Calculated properties

Formula; System; Method; Remark; ⟨d(Si–O)⟩ for bonds to the surface [angstrom]; Bader charge of the largest adsorbed moiety of a molecule, averaged over the molecules [e]; Δμ per cell vs. the uninhibited surface (positive for positive end outward) [e Å]
a-SiO2 with a surface OH coverage of 4.1 per nm²; inhibitor layer of hexamethyldisilazane (bound by SiMe3(NHSiMe3) + H* → SiC3H9* + SiC3H11N), 1.45 nm² supercell, coverage of 0.7 molecules/nm²; r2SCAN+rVV10; "one patch of a glass that a learned potential made; the slab has a lower form"; 1.65; 0.88; 0.07